## Al4InAg3La2 (P-4m2, no. 115), Cd_Ag defect (5-fold site), 1 in every 12 substituted
r2SCAN+SOC results
electronic density of states near the Fermi level (within about 0.4 eV): 0.413 states/eV per atom

## ZnPd2Pt5 (I4/mmm, no. 139), Au_Pt defect (next to 8 Pt and 4 Zn), 1 in every 25 substituted
BLYP results
electronic density of states near the Fermi level (within about 0.4 eV): 0.998 states/eV per atom

## In2ZnMg6 (P-62m, no. 189)
vdW-DF-C09 results
electronic density of states near the Fermi level (within about 0.4 eV): 0.384 states/eV per atom

## Sc4AsSe3 (I4/mmm, no. 139), P_As defect, 1 in every 4 substituted
DFT (PBEsol) results
electronic density of states near the Fermi level (within about 0.4 eV): 0.485 states/eV per atom

## BaPtPd2 (C2/m)
r2SCAN+rVV10 results
electronic density of states near the Fermi level (within about 0.4 eV): 0.573 states/eV per atom

## InCu8 (I4/mmm, no. 139)
SOGGA results
electronic density of states near the Fermi level (within about 0.4 eV): 0.312 states/eV per atom

## VSe (Pnma, no. 62)
SCAN results
electronic density of states near the Fermi level (within about 0.4 eV): 0.758 states/eV per atom

## TaC (P63/mmc, no. 194), Zr_Ta defect, 1 in every 18 substituted
DFT (PBEsol) results
electronic density of states near the Fermi level (within about 0.4 eV): 0.408 states/eV per atom

## Ni4PtZr (F-43m, no. 216), neutral V_Ni defect, supercell of 24 atoms
DFT (r2SCAN) results
electronic density of states near the Fermi level (within about 0.4 eV): 0.873 states/eV per atom
electron spin polarization in an energy window around E_F: -36.47 %
total spin magnetic moment of the cell: 5.325 Bohr magnetons
highest spin magnetic moment among all atomic sites: 0.478 Bohr magnetons

## Ga7Ag (Fm-3m, no. 225), neutral H_i defect, supercell of 32 atoms
WC results
remark: doubtful
electronic density of states near the Fermi level (within about 0.4 eV): 0.396 states/eV per atom

## Zn8CuHf3 (Cm, no. 8), neutral V_Zn defect (site 2 of 4), supercell of 36 atoms
HSE12s results
electronic density of states near the Fermi level (within about 0.4 eV): 0.537 states/eV per atom

## Pt2IrBa6 (R-3, no. 148), Co_Ir defect, 1 in every 4 substituted
DFT (PBEsol) results
electronic density of states near the Fermi level (within about 0.4 eV): 0.722 states/eV per atom

## La2Rh3Co2B4 (Fmmm), neutral Rh-on-La antisite, 33-atom cell
HISS results
electronic density of states near the Fermi level (within about 0.4 eV): 0.190 states/eV per atom

## Pt2Au13 (P-1), neutral Au vacancy (site 6 of 7), 30-atom cell
DFT (r2SCAN) results
electronic density of states near the Fermi level (within about 0.4 eV): 0.305 states/eV per atom

## D019 Ir3Mo, La_Mo defect, 1 in every 6 substituted
DFT (LDA) results
electronic density of states near the Fermi level (within about 0.4 eV): 0.598 states/eV per atom

## AlAg4Mg3 (R-3m, no. 166), neutral Mg_Ag defect (8-fold site), supercell of 32 atoms
r2SCAN+D3(BJ)-ATM results
electronic density of states near the Fermi level (within about 0.4 eV): 0.240 states/eV per atom